Relaxed structures from a DFT study of Zn on Si's site near the interface of amorphous SiO2 on amorphous InGaZnO4

They can include metastable forms and reference structures, such as a clean host or a free molecule. Learned potentials proposed many of the starting structures, and made any amorphous part.

A periodic cell (Ga40In40O300Si69Zn41, charge +1, net moment 1 μB), relaxed in HSE06:
490
Lattice="11 11 0 -11 11 0 0 0 26.3236" pbc="T T T"
O -4.121 4.539 0.001
O -6.263 10.309 0.037
O 4.736 10.312 0.045
O -4.127 15.549 0.035
Si -1.703 10.066 0.097
Si 9.297 10.078 0.084
O -3.391 9.956 0.201
O 7.607 9.968 0.186
O -1.251 11.541 0.369
O 9.748 11.552 0.366
O -4.296 12.896 0.411
O 6.707 12.888 0.405
O 1.565 7.488 0.534
O 1.558 18.496 0.51
Zn 0.451 5.8 0.557
Zn -2.159 13.14 0.566
Zn 8.844 13.153 0.557
O -6.369 14.777 0.561
O 4.648 14.753 0.557
Zn 0.444 16.819 0.573
O 2.158 2.497 0.702
Ga -4.741 11.157 0.703
Ga 6.256 11.153 0.724
O 2.184 13.493 0.741
O -8.89 10.437 0.803
O 2.11 10.433 0.839
In -5.606 5.783 0.919
In 5.393 5.812 0.924
O -1.452 6.047 0.98
O -1.458 17.061 1.002
O -4.345 7.432 1.115
O 6.662 7.459 1.104
O -1.003 9.059 1.188
O -1.007 20.065 1.168
In -2.372 7.586 1.864
Ga 0.931 8.733 1.912
In -2.373 18.612 1.876
Ga 0.938 19.752 1.885
Zn 3.009 3.87 1.955
Zn 3.004 14.877 1.987
O -1.944 3.244 2.139
O -1.914 14.243 2.128
O 1.061 4.743 2.172
In -9.092 12.014 2.184
In 1.919 12.01 2.21
O 1.076 15.743 2.167
O -4.956 10.787 2.469
O 6.035 10.796 2.494
O 4.321 5.433 2.681
Zn -6.396 9.39 2.693
Zn 4.614 9.399 2.741
O 4.327 16.401 2.686
Ga -0.306 3.622 2.834
O -8.276 8.474 2.824
Ga -0.289 14.622 2.832
O 2.727 8.477 2.853
O -0.02 7.508 3.103
O -10.249 10.268 3.113
O -5.021 13.867 3.147
O -0.016 18.513 3.073
O 0.731 10.246 3.177
O 5.997 13.838 3.218
O 0.422 2.01 3.268
O -7.477 10.94 3.343
O 0.466 13.024 3.315
O 3.498 10.953 3.379
O -7.88 13.523 3.403
Zn 7.862 13.493 3.404
Zn -3.145 13.58 3.417
O 3.132 13.541 3.469
O -2.851 8.531 3.63
O 8.164 8.572 3.647
Zn 3.664 18.006 3.738
Zn 3.671 6.998 3.77
Zn -3.541 10.31 3.775
Zn 7.422 10.325 3.848
Ga -5.435 15.532 3.791
Ga 5.548 15.508 3.82
O -3.993 5.613 3.938
Zn 0.821 5.917 3.867
O -3.979 16.648 3.91
Zn 0.821 16.933 3.855
In -5.935 12.205 3.978
In 5.033 12.211 4.046
Ga -8.759 9.862 4.144
O -2.445 11.89 4.129
O -5.857 8.228 4.245
Ga 2.248 9.841 4.17
O 8.553 11.875 4.225
O 5.134 8.241 4.298
O -0.634 4.542 4.471
O -0.621 15.561 4.451
In -0.355 0.647 4.634
In -0.378 11.628 4.618
Zn -4.153 7.406 4.843
Zn 6.852 7.423 4.843
In -1.062 8.203 4.769
In -1.031 19.193 4.757
O 2.422 17.135 4.921
O 2.405 6.161 4.954
O -4.739 10.9 5.249
Ga -8.41 13.197 5.151
Ga 2.521 13.183 5.179
O 6.193 10.913 5.291
In -2.567 4.946 5.353
O -9.262 11.569 5.375
In -2.566 15.982 5.365
O 1.676 11.553 5.458
O -3.657 14.214 5.483
O -6.234 15.602 5.45
O 4.751 15.552 5.486
O 7.295 14.202 5.637
O -8.384 9.021 5.693
O 2.586 9.038 5.741
O -0.898 9.96 5.746
O -0.515 20.886 5.701
O -2.392 6.95 5.832
O -2.392 17.989 5.822
Zn -5.927 9.335 5.917
O 4.195 12.824 5.927
O -6.71 12.865 5.851
Zn 5.099 9.33 6.004
O 0.172 7.119 6.117
O 0.204 18.065 6.102
O 1.869 3.562 6.185
In -3.078 12.249 6.212
O -0.921 12.912 6.239
O -0.889 1.891 6.292
Zn -0.101 3.673 6.297
Ga 3.144 4.958 6.295
In 7.942 12.273 6.341
O 1.878 14.553 6.292
Zn -0.122 14.711 6.254
Ga 3.132 15.994 6.267
Ga 1.896 7.522 6.518
Ga 1.9 18.557 6.534
Ga -5.327 14.54 6.699
Ga 5.679 14.581 6.792
O -4.749 7.99 6.921
O 6.264 7.975 6.986
In -8.937 10.527 7.235
O -1.494 15.812 7.249
O -1.535 4.804 7.278
In 2.046 10.495 7.316
O 2.974 6.367 7.448
O 2.983 17.377 7.449
Ga -1.019 6.674 7.483
O -6.726 10.148 7.493
O 8.18 10.577 7.52
O -4.764 12.903 7.47
Ga -0.987 17.654 7.484
O 4.255 10.16 7.58
Ga -6.359 11.968 7.629
Ga 4.528 11.975 7.631
O 6.127 12.873 7.606
Zn -0.931 20.875 7.59
O -4.393 4.968 7.71
Zn -1.011 9.917 7.679
O -4.386 15.902 7.67
O -3.028 10.728 7.788
Ga -3.52 8.909 7.906
Ga 7.562 8.882 7.902
O -7.011 14.88 7.876
O 4.028 14.913 7.968
O -8.132 12.253 8.142
O -1.82 8.207 8.233
O 1.592 8.634 8.21
Zn -0.547 12.738 8.219
O -1.745 19.17 8.246
O 1.639 19.67 8.198
Zn -0.601 1.692 8.316
O 2.796 12.286 8.317
Zn 5.742 6.616 8.396
Zn -5.311 6.678 8.373
O -10.636 11.023 8.424
O 0.324 11.037 8.433
O 8.508 13.25 8.436
Ga 2.448 2.965 8.522
O -2.409 13.238 8.466
Ga 2.419 14.079 8.483
Ga -2.994 4.051 8.563
Ga -3.089 14.967 8.647
O 0.616 3.277 8.745
O 0.315 6.216 8.786
O 0.595 14.29 8.773
O 0.361 17.212 8.79
Ga -3.817 12.093 9.15
In 2.309 6.941 9.39
Ga 6.853 12.52 9.373
In 2.264 17.999 9.41
O -6.67 7.64 9.5
O 4.381 7.613 9.485
O -5.629 11.582 9.464
O -4.21 8.899 9.617
O 6.906 9.123 9.623
Ga -0.239 15.721 9.623
Ga -0.189 4.704 9.652
In -6.263 9.625 9.662
O 5.102 11.677 9.684
In 4.805 9.57 9.769
Zn -6.142 15.043 9.774
O -2.038 4.86 9.934
O -4.387 14.191 9.869
O 6.644 14.314 9.937
Zn 4.857 15.18 9.864
O -2.071 15.919 9.87
Zn 0.937 9.57 9.989
Zn 0.992 20.717 9.982
O -7.808 13.954 10.28
O 3.046 14.068 10.346
O -4.815 6.012 10.445
O -4.706 17.096 10.434
O 3.499 5.515 10.495
O 3.399 16.602 10.633
O 2.823 10.136 10.675
O -0.771 10.089 10.753
O -8.035 10.24 10.788
O -3.035 11.524 10.826
O 7.685 11.782 10.835
In 3.242 12.101 10.751
In -2.649 9.213 10.915
In 8.409 9.803 10.855
O 10.38 10.411 10.864
O 1.453 7.942 11.101
O 1.408 19.055 11.118
Ga -3.131 5.773 11.17
Ga -3.083 16.796 11.204
O 0.577 4.968 11.32
Ga 4.768 6.701 11.321
Ga -6.279 6.762 11.312
In -7.625 12.185 11.284
O -1.424 13.5 11.435
O 0.405 15.949 11.352
O -1.136 2.498 11.459
Zn 2.431 4.26 11.525
O -2.118 7.217 11.62
Ga -1.102 11.708 11.561
Zn 2.248 15.351 11.585
In -3.586 13.501 11.682
O -1.994 18.161 11.731
In 7.846 13.684 11.784
Ga -0.278 0.918 11.914
O 0.96 12.321 11.91
O 4.757 8.578 11.972
O 1.395 1.658 12.09
O -6.29 8.46 12.104
O -5.607 12.915 12.074
In 0.251 6.852 12.412
O 5.831 13.578 12.412
In 0.145 17.898 12.361
Zn -1.017 14.974 12.507
O -3.254 15.477 12.517
Zn -0.347 3.83 12.634
O -3.364 4.631 12.58
In 2.698 8.906 12.722
O 7.591 9.536 12.739
In -8.295 8.97 12.766
O -3.491 9.34 12.817
O 3.61 12.159 12.836
O 4.566 5.888 13.004
O 0.883 13.092 12.95
O 4.594 16.762 13.113
O -1.181 11.021 13.35
O 9.965 11.046 13.429
O -7.471 11.961 13.446
Si 5.108 12.514 13.397
O 2.199 17.928 13.427
O 2.527 4.198 13.455
O 2.18 6.876 13.455
O -0.668 8.359 13.535
Ga 5.75 9.233 13.453
O 2.484 15.305 13.53
Zn -2.5 18.944 13.481
Zn -2.518 7.775 13.575
Ga -5.265 9.068 13.592
O 5.939 11.166 13.627
Si -5.903 12.378 13.599
O -0.753 5.48 13.665
O 1.3 10.065 13.674
Zn -3.158 11.091 13.706
Zn 7.955 11.213 13.709
O -0.683 16.408 13.72
O -0.604 19.372 13.685
O -9.636 10.104 13.806
O -5.099 10.977 13.806
O -3.07 13.053 13.777
In 5.964 15.249 13.828
Si 3.216 5.661 13.874
O 8.239 13.101 14.025
Si 3.165 16.749 13.954
In 1.948 2.168 14.135
Si -0.232 9.836 14.05
O -0.12 2.684 14.18
Si -0.167 20.851 14.169
In 2.631 13.392 14.348
O -4.367 7.614 14.436
O 6.676 7.897 14.384
In -4.184 14.886 14.419
O 4.087 9.277 14.465
O -6.903 9.119 14.611
O 4.771 13.518 14.64
O -5.69 13.55 14.65
Si -1.512 2.527 15.001
Zn -1.739 13.276 15.138
Si -1.201 5.416 15.22
Si -1.334 16.436 15.207
O -2.332 6.581 15.443
O -2.21 15.1 15.396
O -2.369 17.703 15.358
O -4.593 5.154 15.539
O 3.457 5.653 15.472
O -4.737 16.465 15.481
O 3.463 16.721 15.541
O -1.872 3.997 15.579
O -0.743 9.822 15.606
Si -4.016 17.856 15.592
Si -3.982 6.607 15.658
O -0.683 20.974 15.715
Si 4.054 9.733 16.037
O 0.081 5.668 16.143
O -8.912 13.039 16.109
O -1.255 1.508 16.218
Si -6.891 9.666 16.15
O 1.958 13.103 16.161
O -0.094 16.549 16.206
O 5.389 10.613 16.259
O -0.821 12.326 16.336
O -5.548 10.542 16.364
O 2.76 10.615 16.408
O 7.888 10.784 16.514
O -3.014 10.854 16.54
O -8.184 10.529 16.553
Si -1.364 10.873 16.677
Si 9.498 10.979 16.674
Si 3.651 5.126 16.982
O 6.639 7.526 17.012
O -6.532 14.744 17.05
O 4.343 14.739 17.044
O -4.343 7.268 17.075
O 4.176 8.5 17.06
Si 3.577 16.148 17.063
O -6.738 8.439 17.181
Si 6.493 11.216 17.249
Si -8.499 11.988 17.221
Si 2.439 11.998 17.219
Si -4.422 11.187 17.3
O 6.28 12.822 17.339
O -4.666 12.791 17.401
O 2.158 4.951 17.617
Si 0.639 5.496 17.639
O 2.066 15.975 17.621
Si 0.517 16.434 17.681
Si 5.241 7.563 17.84
O 4.498 6.144 17.925
Si -5.705 7.459 17.928
Si 4.945 13.546 17.938
O 3.793 12.419 18.02
Si -6.008 13.537 17.966
O 4.455 17.087 18.043
O -7.179 12.435 18.066
O -0.963 10.512 18.204
O 9.946 10.729 18.19
O 0.598 6.98 18.292
O -9.676 11.831 18.315
O 0.454 17.918 18.329
O 1.338 11.777 18.358
O -0.344 4.52 18.484
O -0.395 15.401 18.519
O 6.409 10.613 18.745
O -4.489 10.552 18.787
Si -0.068 0.664 19.078
Si -0.074 11.55 19.082
O -0.884 2.046 19.264
O -5.178 8.057 19.343
O 5.703 8.139 19.288
O -0.917 12.918 19.29
O -5.601 14.111 19.426
O 5.345 14.114 19.398
O 2.601 8.131 19.617
O 2.536 19.023 19.604
Si -0.629 3.553 19.746
Si 1.185 7.353 19.735
Si -0.646 14.422 19.776
Si 1.086 18.312 19.752
Si -5.127 9.589 19.912
Si 5.836 9.647 19.9
O -6.685 9.892 20.255
O 4.32 9.989 20.366
O 3.134 3.907 20.469
O 1.436 5.982 20.532
O 0.224 10.937 20.535
O -10.795 10.988 20.507
O 3.114 14.993 20.454
O 0.132 19.348 20.538
O 0.186 8.306 20.571
O 1.27 16.947 20.583
O 0.659 3.496 20.704
O -1.88 4.078 20.653
O 0.669 14.401 20.706
Si -6.28 14.826 20.686
Si 4.696 14.835 20.674
O -1.884 14.973 20.682
Si -7.701 8.778 20.824
O 5.225 5.355 20.868
Si 3.328 8.832 20.889
O 5.264 16.338 20.873
Si 1.802 4.532 21.099
Si 1.746 15.508 21.112
O 6.717 9.783 21.236
O -4.327 9.777 21.288
Si 0.604 9.644 21.396
Si 0.59 20.681 21.352
O -6.976 7.628 21.719
O -8.827 9.561 21.674
O 4.06 7.664 21.751
O 2.178 9.551 21.762
O -5.99 13.991 22.033
O 4.971 13.971 22.008
Si -6.01 6.385 22.07
Si 5.005 6.4 22.076
Si -2.181 3.948 22.236
Si -2.165 14.915 22.271
O 6.473 6.939 22.419
O -4.561 6.953 22.443
O 7.544 14.005 22.5
O -3.429 13.977 22.577
O 1.925 4.719 22.692
O 1.898 15.676 22.704
O -2.135 8.013 22.825
O -0.162 9.731 22.793
Si -4.25 10.352 22.81
Si 6.77 10.351 22.768
O -2.106 19.008 22.825
O -0.147 20.756 22.766
O -4.926 11.814 22.942
O 6.092 11.813 22.89
O -2.457 16.384 22.931
O -0.85 3.423 22.981
O -2.485 5.392 22.95
Si -4.872 13.412 23.029
Si 6.121 13.411 22.987
O -0.822 14.414 23.012
O -2.662 10.576 23.095
O 8.355 10.578 23.062
Si -3.167 6.847 23.2
Si -3.138 17.837 23.189
O 4.365 5.567 23.338
O 4.343 16.54 23.318
Si -1.589 9.425 23.424
Si 9.43 9.433 23.405
O 6.117 9.351 23.832
Si 2.92 5.054 23.9
O -4.9 9.35 23.87
Si 2.902 16.04 23.898
Si -0.443 3.449 24.549
O -5.219 13.906 24.535
O 5.794 13.888 24.505
Si -0.44 14.455 24.585
O 2.363 6.331 24.748
O 2.359 17.332 24.728
O 0.724 2.366 24.806
O 2.965 3.684 24.777
O -3.421 6.875 24.811
O 2.959 14.684 24.798
O -3.411 17.867 24.799
O 0.718 13.368 24.868
O -1.37 9.343 25.013
O -1.36 20.37 24.995
O -8.167 9.076 25.067
O 2.814 9.084 25.09
O -8.038 11.91 25.099
O 2.953 11.91 25.129
O -0.12 4.937 25.151
O -0.122 15.946 25.175
O -1.876 3.184 25.298
O -1.881 14.194 25.318
Si 2.232 2.361 25.41
Si 2.235 13.363 25.445
In -2.301 5.259 25.642
In -4.802 8.418 25.635
In 6.213 8.431 25.61
Si 2.756 7.573 25.715
In -2.306 16.264 25.673
Si 2.755 18.569 25.7
Si -7.857 10.472 25.877
Si 3.138 10.472 25.904
Si -5.06 14.222 26.108
Si 5.95 14.208 26.081
O -6.694 7.267 26.183
O 4.313 7.287 26.179

A periodic cell (Ga40In40O300Si69Zn41, net moment 2 μB), relaxed in HSE06:
490
Lattice="11 11 0 -11 11 0 0 0 26.3236" pbc="T T T"
O -4.119 4.539 0
O -6.251 10.315 0.016
O 4.773 10.315 -0.001
O -4.126 15.553 0.014
Si -1.708 10.065 0.116
Si 9.309 10.073 0.098
O -3.395 9.959 0.211
O 7.62 9.966 0.182
O -1.256 11.545 0.363
O 9.756 11.545 0.405
O -4.293 12.898 0.407
O 6.715 12.887 0.391
O 1.565 7.498 0.531
O 4.65 14.75 0.542
O 1.554 18.483 0.517
Zn 0.446 5.81 0.588
Zn -2.159 13.145 0.601
Zn 8.846 13.147 0.572
O -6.362 14.772 0.557
Zn 0.439 16.798 0.616
O 2.162 2.499 0.704
Ga -4.742 11.162 0.715
Ga 6.272 11.154 0.724
O 2.181 13.498 0.738
O -8.882 10.45 0.796
O 2.158 10.454 0.824
In -5.606 5.781 0.918
In 5.397 5.808 0.928
O -1.458 6.055 0.995
O -1.467 17.038 1.023
O -4.344 7.43 1.121
O 6.666 7.454 1.108
O -1.009 9.061 1.205
O -1.007 20.037 1.166
In -2.376 7.594 1.889
Ga 0.943 8.717 1.941
In -2.376 18.596 1.895
Ga 0.926 19.716 1.91
Zn 2.999 3.872 1.967
Zn 2.99 14.878 1.999
O -1.956 3.235 2.151
O 1.053 4.734 2.182
In -9.107 12.008 2.181
In 1.923 12.001 2.212
O -1.928 14.201 2.194
O 1.054 15.726 2.208
O -4.955 10.787 2.475
O 6.039 10.783 2.486
O 4.325 5.417 2.679
Zn -6.387 9.385 2.724
O 4.314 16.393 2.671
Ga -0.318 3.615 2.843
O -8.291 8.461 2.826
Zn 4.611 9.391 2.758
O 2.729 8.472 2.859
Ga -0.297 14.594 2.888
O -0.018 7.481 3.096
O 0.761 10.257 3.138
O -0.034 18.481 3.089
O 0.731 21.248 3.109
O 5.994 13.833 3.198
O -5.008 13.851 3.177
O 0.41 1.999 3.271
O -7.495 10.932 3.318
O 0.471 12.999 3.344
O 3.508 10.944 3.378
O -7.892 13.518 3.403
Zn 7.86 13.498 3.443
Zn -3.145 13.511 3.491
O 3.134 13.535 3.459
O -2.838 8.555 3.654
O 8.168 8.571 3.658
Zn 3.648 17.99 3.739
Zn 3.673 6.995 3.771
Ga -5.437 15.52 3.8
Ga 5.55 15.506 3.8
O -3.989 5.609 3.911
Zn 0.811 5.895 3.909
Zn -3.585 10.31 3.85
Zn 7.403 10.313 3.867
O -3.974 16.629 3.918
Zn 0.788 16.907 3.928
In -5.97 12.203 3.982
In 5.035 12.207 4.036
Ga -8.769 9.858 4.138
O -5.869 8.202 4.245
Ga 2.241 9.854 4.192
O -2.433 11.844 4.243
O 8.545 11.858 4.243
O 5.151 8.217 4.289
O -0.656 4.524 4.477
O -0.622 15.509 4.521
In -0.368 0.639 4.644
In -0.353 11.614 4.673
Zn -4.168 7.399 4.845
In -1.051 8.157 4.777
In -1.037 19.197 4.77
O 2.42 6.149 4.942
Zn 6.852 7.409 4.867
O 2.422 17.127 4.938
O -4.849 10.884 5.24
Ga -8.448 13.213 5.151
Ga 2.54 13.194 5.179
O 6.163 10.896 5.29
O -9.271 11.563 5.349
In -2.583 4.953 5.361
In -2.564 15.96 5.362
O 1.739 11.547 5.452
O -6.235 15.604 5.457
O 4.763 15.577 5.463
O -3.671 14.19 5.553
O 7.296 14.188 5.608
O -8.387 9.014 5.684
O 2.65 9.009 5.729
O -0.457 9.829 5.72
O -0.468 20.871 5.726
O -2.421 6.959 5.818
O -6.74 12.903 5.846
O -2.393 17.971 5.818
Zn -5.952 9.323 5.941
O 4.232 12.866 5.917
Zn 5.049 9.304 6.003
O 0.181 6.999 6.099
O 0.195 18.034 6.089
O 1.839 3.588 6.164
O -0.897 1.875 6.314
Zn -0.124 3.669 6.322
Ga 3.137 4.963 6.3
In -3.035 12.279 6.346
O -0.867 12.841 6.338
O 1.882 14.552 6.287
Ga 3.153 15.989 6.29
In 7.935 12.274 6.361
Zn -0.133 14.643 6.399
Ga 1.888 7.518 6.514
Ga 1.894 18.542 6.524
Ga -5.353 14.538 6.721
Ga 5.663 14.56 6.759
O -4.776 7.965 6.931
O 6.254 7.975 6.995
In -9.016 10.504 7.215
O -1.558 4.794 7.282
In 2.014 10.468 7.314
O -1.558 15.813 7.287
O 2.985 6.371 7.45
Ga -0.977 6.63 7.52
O -6.773 10.165 7.509
O -2.83 10.535 7.454
O 8.179 10.562 7.498
O -4.856 12.853 7.52
O 2.983 17.385 7.459
Ga -0.996 17.654 7.485
Zn -0.959 9.823 7.591
O 4.245 10.156 7.587
Ga -6.503 11.992 7.583
Ga 4.522 11.968 7.616
O 6.128 12.872 7.607
Zn -0.951 20.85 7.609
O -4.412 4.943 7.701
O -4.418 15.908 7.681
Ga -3.48 8.866 7.862
Ga 7.542 8.886 7.92
O -7.031 14.873 7.884
O 4.003 14.91 7.904
O -8.275 12.292 8.04
O -1.797 8.13 8.248
O 1.56 8.6 8.159
O -1.77 19.155 8.245
O 1.598 19.655 8.168
Zn -0.626 1.682 8.346
O 2.776 12.277 8.267
Zn 5.72 6.617 8.404
Zn -5.297 6.685 8.389
Zn -0.632 12.646 8.425
O -2.509 13.245 8.421
Ga 2.378 14.064 8.435
Ga 2.409 2.987 8.545
O -10.677 11.002 8.457
O 0.296 10.951 8.499
O 8.485 13.259 8.469
Ga -3.015 4.067 8.59
Ga -3.041 15.038 8.608
O 0.537 14.306 8.684
O 0.576 3.27 8.761
O 0.351 6.168 8.799
O 0.352 17.206 8.772
Ga -4.182 12.459 9.3
In 2.294 6.989 9.396
Ga 6.819 12.549 9.398
In 2.263 18.022 9.404
O 4.382 7.621 9.489
O -6.67 7.695 9.49
O -5.965 11.733 9.54
O -4.186 9.081 9.564
O 6.904 9.171 9.64
Ga -0.234 15.722 9.633
Ga -0.198 4.691 9.695
In -6.274 9.676 9.65
O 5.081 11.699 9.664
In 4.801 9.581 9.774
Zn -6.178 15.118 9.805
Zn 4.817 15.164 9.8
O -2.044 4.884 9.947
O -4.407 14.273 9.899
O -2.061 15.886 9.93
O 6.603 14.348 9.953
Zn 0.973 20.763 10.021
Zn 0.861 9.687 10.076
O -7.844 13.993 10.285
O 3.079 14.102 10.259
O -4.713 6.175 10.414
O -4.697 17.105 10.45
O 3.478 5.552 10.514
O 3.497 16.627 10.578
O 2.861 10.082 10.671
O -3.345 11.655 10.712
In 3.197 12.099 10.696
O -8.084 10.249 10.821
In -2.675 9.64 10.862
In 8.372 9.856 10.907
O 10.343 10.451 10.895
O 7.631 11.829 10.885
O 1.059 12.238 10.97
O 1.371 7.995 11.092
O -0.736 10.301 11.054
O 1.379 19.065 11.09
Ga -3.069 5.87 11.194
In -7.552 12.209 11.25
Ga 4.781 6.717 11.335
Ga -6.222 6.819 11.279
O 0.534 15.993 11.294
Ga -3.094 16.742 11.285
O 0.56 4.987 11.352
O -1.182 2.536 11.491
Zn 2.412 4.293 11.548
O -1.336 13.474 11.484
Zn 2.375 15.379 11.539
O -1.997 7.276 11.651
O -2.026 18.162 11.743
In -3.439 13.539 11.758
In 7.792 13.745 11.817
Ga -0.302 0.963 11.945
O 4.767 8.588 11.983
Ga -0.475 11.929 12.031
O 1.387 1.677 12.082
O -6.278 8.512 12.082
O -5.55 13.001 12.111
In 0.114 17.932 12.338
In 0.156 6.908 12.398
O 5.767 13.614 12.48
O -3.431 4.697 12.569
Zn -0.476 14.829 12.562
O -3.394 15.479 12.588
Zn -0.366 3.859 12.662
In 2.695 8.893 12.687
In -8.308 9.012 12.741
O -3.469 9.424 12.77
O 7.552 9.577 12.801
O 3.466 12.228 12.792
O 4.526 5.957 13.021
O 4.576 16.827 13.099
O 2.126 6.901 13.448
O 9.921 11.085 13.45
O -7.448 12.013 13.421
Si 4.95 12.555 13.419
O 2.184 17.985 13.415
O 2.517 4.228 13.477
Zn -2.509 7.865 13.499
Ga 5.729 9.233 13.482
O 0.379 13.29 13.512
O 2.476 15.347 13.482
Zn -2.524 18.945 13.486
Ga -5.259 9.112 13.559
O -1.114 11.029 13.625
O 5.815 11.207 13.614
Si -5.875 12.419 13.601
O -0.784 5.497 13.685
O 1.335 10.077 13.699
Zn -3.147 11.121 13.709
Zn 7.86 11.279 13.718
O -0.643 16.432 13.664
O -0.636 19.41 13.671
O -0.648 8.349 13.77
O -9.663 10.135 13.794
O -5.098 10.995 13.803
O -2.941 13.012 13.822
In 5.877 15.276 13.83
Si 3.184 5.705 13.881
Si 3.138 16.79 13.927
In 1.941 2.179 14.105
O 8.204 13.14 14.055
O -0.138 2.693 14.191
Si -0.152 9.816 14.208
Si -0.196 20.886 14.161
In 2.332 13.385 14.287
O -4.312 7.675 14.392
O 6.666 7.845 14.385
O 4.076 9.248 14.491
In -4.02 14.764 14.543
O -6.889 9.133 14.6
O 4.552 13.542 14.646
Zn -1.188 13.273 14.704
O -5.608 13.501 14.727
Si -1.528 2.548 15.016
Si -1.217 5.44 15.239
Si -1.269 16.399 15.157
O -2.354 17.625 15.325
O -1.998 14.981 15.379
O -4.633 5.215 15.509
O 3.447 5.707 15.483
O -2.338 6.597 15.503
O -4.684 16.375 15.518
O 3.432 16.742 15.52
O -1.875 4.015 15.609
Si -3.981 6.652 15.625
Si -3.997 17.786 15.577
O -0.68 20.993 15.722
O -0.515 9.914 15.829
Si -6.882 9.685 16.13
Si 4.061 9.708 16.055
O -8.912 13.073 16.088
O -1.272 1.528 16.234
O 0.08 5.688 16.151
O 1.812 12.996 16.186
O -0.04 16.594 16.173
O 5.384 10.608 16.265
O -5.51 10.526 16.368
O -0.927 12.397 16.441
O -8.164 10.57 16.509
O 2.759 10.564 16.465
O 7.88 10.797 16.511
O -2.976 10.889 16.605
Si 9.492 10.994 16.672
Si -1.374 10.817 16.829
Si 3.651 5.152 16.98
O -4.373 7.34 17.026
O 6.674 7.48 16.998
O -6.56 14.753 17.042
O 4.335 14.761 17.036
Si 3.574 16.171 17.037
O 4.215 8.484 17.083
O -6.774 8.476 17.188
Si 6.486 11.223 17.245
Si -8.502 12.014 17.19
Si 2.415 11.956 17.242
Si -4.435 11.209 17.326
O 6.252 12.827 17.325
O -4.669 12.807 17.419
O 2.162 4.993 17.635
Si 0.638 5.52 17.642
O 2.074 15.989 17.626
Si 0.529 16.467 17.659
Si 5.29 7.541 17.839
O 4.526 6.133 17.941
Si -5.722 7.492 17.903
Si 4.922 13.559 17.921
O 3.755 12.447 18.015
Si -6.026 13.556 17.957
O 4.456 17.111 18.014
O -7.186 12.444 18.055
O 9.933 10.744 18.195
O 0.581 7.004 18.304
O -9.682 11.837 18.278
O 0.466 17.945 18.321
O -1.013 10.56 18.364
O 1.326 11.705 18.405
O -0.335 4.538 18.494
O -0.391 15.438 18.506
O 6.414 10.627 18.746
O -4.48 10.571 18.807
Si -0.062 0.676 19.062
Si -0.052 11.583 19.204
O -0.869 2.061 19.265
O -5.181 8.072 19.324
O 5.761 8.132 19.282
O -0.886 12.963 19.318
O -5.617 14.122 19.42
O 5.333 14.117 19.384
O 2.608 8.121 19.624
O 2.546 19.049 19.6
Si 1.176 7.376 19.742
Si 1.095 18.34 19.742
Si -0.615 3.566 19.75
Si -0.632 14.483 19.782
Si -5.119 9.592 19.92
Si 5.863 9.641 19.894
O -6.671 9.905 20.277
O 4.341 9.968 20.355
O 3.145 3.98 20.476
O -10.765 11.009 20.493
O 3.127 15.024 20.462
O 0.139 19.374 20.529
O 1.387 6.014 20.566
O 0.195 8.372 20.554
O 1.281 16.98 20.583
O 0.677 3.508 20.706
O -1.865 4.086 20.661
O 0.245 11.003 20.664
O 0.683 14.443 20.705
Si -6.273 14.837 20.69
Si 4.708 14.843 20.668
O -1.868 15.023 20.693
Si -7.692 8.788 20.83
O 5.284 5.345 20.889
Si 3.351 8.816 20.887
O 5.289 16.342 20.871
Si 1.797 4.564 21.111
Si 1.762 15.546 21.116
O 6.737 9.789 21.234
O -4.303 9.765 21.287
Si 0.602 20.703 21.346
Si 0.636 9.656 21.449
O -6.968 7.627 21.712
O 4.08 7.645 21.743
O -8.819 9.568 21.681
O 2.215 9.543 21.775
O -5.999 13.97 22.022
O 4.985 13.97 21.995
Si -5.998 6.387 22.068
Si 5.033 6.392 22.089
Si -2.174 3.946 22.243
Si -2.157 14.941 22.282
O 6.492 6.947 22.439
O -4.554 6.962 22.445
O 7.557 13.992 22.491
O -3.436 14.014 22.558
O 1.926 4.735 22.703
O 1.898 15.705 22.707
O -2.118 7.997 22.836
Si -4.212 10.351 22.806
Si 6.78 10.353 22.768
O -2.087 19.028 22.835
O -0.141 20.787 22.755
O -0.117 9.68 22.852
O -4.879 11.817 22.927
O 6.091 11.811 22.89
O -0.842 3.431 22.992
O -2.495 5.385 22.957
Si -4.865 13.416 23.019
Si 6.129 13.41 22.981
O -0.827 14.415 23.026
O -2.435 16.404 22.958
O -2.617 10.567 23.07
O 8.362 10.595 23.066
Si -3.166 6.843 23.212
Si -3.119 17.86 23.21
O 4.378 5.561 23.342
O 4.35 16.541 23.311
Si -1.57 9.403 23.445
Si 9.445 9.457 23.41
O 6.138 9.342 23.826
Si 2.928 5.062 23.908
O -4.856 9.355 23.872
Si 2.909 16.051 23.901
O -5.215 13.901 24.525
O 5.805 13.896 24.495
Si -0.437 3.456 24.562
Si -0.434 14.451 24.599
O 2.376 6.343 24.748
O 2.369 17.343 24.727
O 0.73 2.372 24.808
O 2.971 3.69 24.778
O -3.424 6.873 24.82
O 2.962 14.692 24.792
O -3.388 17.89 24.817
O 0.729 13.366 24.86
O -1.385 9.33 25.033
O -1.329 20.4 24.995
O -8.168 9.078 25.072
O 2.831 9.09 25.08
O -8.03 11.918 25.091
O 2.979 11.926 25.111
O -0.118 4.944 25.166
O -0.111 15.941 25.192
O -1.868 3.182 25.312
O -1.87 14.188 25.342
Si 2.239 2.365 25.413
Si 2.245 13.368 25.444
In -4.799 8.43 25.649
In 6.21 8.445 25.623
In -2.297 5.261 25.661
Si 2.761 7.585 25.719
In -2.298 16.267 25.676
Si 2.754 18.574 25.711
Si -7.85 10.48 25.876
Si 3.168 10.485 25.885
Si -5.056 14.221 26.1
Si 5.955 14.208 26.075
O -6.693 7.273 26.189
O 4.317 7.292 26.188
